Computed values

crystal & space group & method & mean energy of a set of vacancies [eV] \\
\hline
Mg₂Ag₆In intermetallic & P4₂/mnm & DFT (r2SCAN) & 0.66 \\
Co3Ru4 & R-3m & DFT (r2SCAN) & 2.04 \\
CaPdZn intermetallic & Pnma & DFT (r2SCAN) & 1.21 \\
TiRe₃ intermetallic & Immm & DFT (r2SCAN) & 2.43 \\
thorium germanide Th₂Ge & I4/mcm & DFT (r2SCAN) & 2.57 \\
ErCu₈Al₄ intermetallic & I4/mmm & DFT (r2SCAN) & 1.51 \\
zirconium iron germanide ZrFe₃Ge₂ & P6/mmm & DFT (r2SCAN) & 1.84 \\
NdMn4Al8 & I4/mmm & DFT (r2SCAN) & 1.75 \\
C49 ZrSi₂ & - & DFT (PBEsol) & 1.36 \\
Hf₂PtCu intermetallic & P2₁/m & DFT (r2SCAN) & 1.96 \\
titanium silicide Ti₃Si₂ & P4/mbm & DFT (r2SCAN) & 2.65 \\
Y₂Cu₂Sn intermetallic & Cmmm & DFT (r2SCAN) & 1.53 \\
strontium iridium germanide SrIr₂Ge₂ & I4/mmm & DFT (r2SCAN) & 1.65 \\
fcc Ir & Fm-3m & DFT (r2SCAN) & 1.65 \\
Mn₂Fe₃Ga₃ intermetallic & Pmmm & DFT (r2SCAN) & 1.19 \\
MnPd2 & Pnma & DFT (r2SCAN) & 1.52 \\
LuSn₃ intermetallic & Cmcm & DFT (r2SCAN) & 1.17 \\
ZrTa₂Al₄ intermetallic & I4/mmm & DFT (r2SCAN) & 2.70 \\
Y₂NiGaSn₅ intermetallic & Amm2 & DFT (r2SCAN) & 1.12 \\
calcium aluminum germanide Ca₃Al₂Ge₂ & Immm & DFT (r2SCAN) & 1.63 \\
scandium cobalt silicide Sc₆Co₁₆Si₇ & Fm3̄m & DFT (r2SCAN) & 1.81 \\
Mn₅Ga₂Al intermetallic & I4/mmm & DFT (r2SCAN) & 1.34 \\
uranium cobalt silicide U₃Co₂Si₇ & Cmmm & DFT (r2SCAN) & 1.07 \\
scandium copper silicide Sc₂CuSi₂ & C2/m & DFT (r2SCAN) & 1.73 \\
zirconium copper silicide Zr₂CuSi₂ & C2/m & DFT (r2SCAN) & 2.05 \\
lanthanum aluminum germanide LaAl₂Ge₂ & P3̄m1 & DFT (r2SCAN) & 0.87 \\
CrB-type ScGa & - & DFT (r2SCAN) & 2.13 \\
Sc5Ge3 & P63/mcm & DFT (r2SCAN) & 1.89 \\
Ca₅Rh intermetallic & Pnma & r²SCAN+rVV10 & 1.01 \\
MoFe₁₄Co intermetallic & Cmmm & DFT (r2SCAN) & 1.54 \\
PaNi3 & R-3m & DFT (r2SCAN) & 1.18 \\
Mg17Al12 & I-43m & DFT (r2SCAN) & 0.66 \\